First-principles data

r2SCAN+D3(BJ) run on trigonal Ca2In2S5 (space group P-3m1, no. 164), under biaxial strain of -1.6% in the (0001) plane finished: lowest Γ-point phonon frequency excluding acoustic modes (imaginary reported as negative) = 28.07 cm⁻¹
PET-OMat-S (machine-learned potential) run on cubic NiCu4Sn (space group F-43m, no. 216), lattice parameters set to AuCu4Sn values finished: lowest Γ-point phonon frequency excluding acoustic modes (imaginary reported as negative) = -25.03 cm⁻¹
DFT (PBEsol) run on rhombohedral RbGaC2O6 (space group R-3, no. 148), lattice parameters set to RbAlC2O6 values finished: lowest Γ-point phonon frequency excluding acoustic modes (imaginary reported as negative) = 87.26 cm⁻¹, orientationally averaged electronic relative permittivity εr,∞ = 2.836, polarization-averaged long-wavelength refractive index = 1.684, extraordinary minus ordinary refractive index = -0.217
r2SCAN meta-GGA run on trigonal MgHg2Zn5Te8 (space group P3m1, no. 156) finished: lowest Γ-point phonon frequency excluding acoustic modes (imaginary reported as negative) = 15.84 cm⁻¹, Tr(κL)/3 at room temperature = 2.179 W m-1 K-1, κph(300 K) perpendicular to the c axis = 2.675 W m-1 K-1, lattice thermal conductivity κL along c at room temperature = 1.185 W m-1 K-1, orientation-averaged phonon thermal conductivity at room temperature for isotopically pure material = 2.232 W m-1 K-1
DFT (PBEsol) run on monoclinic Cu3In2ScO6 (space group C2/m, no. 12) finished: lowest Γ-point phonon frequency excluding acoustic modes (imaginary reported as negative) = 58.56 cm⁻¹
MACE-MPA-0+D3(BJ) (machine-learned potential) run on tetragonal AlHfTaO6 (space group P4_2nm, no. 102) finished: lowest Γ-point phonon frequency excluding acoustic modes (imaginary reported as negative) = 63.06 cm⁻¹
SG4 run on Pb2MgSnSe4 (space group P2/m) finished: lowest Γ-point phonon frequency excluding acoustic modes (imaginary reported as negative) = 37.96 cm⁻¹
r2SCAN+D3(BJ) run on Rb2NbSeCl5 (space group I4mm), at 6 GPa finished: lowest Γ-point phonon frequency excluding acoustic modes (imaginary reported as negative) = 51.70 cm⁻¹, orientationally averaged electronic relative permittivity εr,∞ = 4.420, polarization-averaged long-wavelength refractive index = 2.102
PET-MAD-S 1.6+D3(BJ) (machine-learned potential) run on monoclinic Sn3S4Se2 (space group C2/m, no. 12) finished: lowest Γ-point phonon frequency excluding acoustic modes (imaginary reported as negative) = 52.11 cm⁻¹
r2SCAN meta-GGA run on monoclinic dilead trioxide (Pb2O3) (space group P2_1/c, no. 14), pressurized to 16 GPa finished: lowest Γ-point phonon frequency excluding acoustic modes (imaginary reported as negative) = 49.35 cm⁻¹, orientationally averaged electronic relative permittivity εr,∞ = 6.868, polarization-averaged long-wavelength refractive index = 2.621
r2SCAN meta-GGA run on hexagonal LuAgO2 (space group P6_3/mmc, no. 194) finished: lowest Γ-point phonon frequency excluding acoustic modes (imaginary reported as negative) = 21.47 cm⁻¹, orientationally averaged electronic relative permittivity εr,∞ = 4.836, polarization-averaged long-wavelength refractive index = 2.199, extraordinary minus ordinary refractive index = -0.061
rigid-ion Morse (force field) run on monoclinic Mg3ZnSi2O8 (space group Cm, no. 8) finished: lowest Γ-point phonon frequency excluding acoustic modes (imaginary reported as negative) = 65.03 cm⁻¹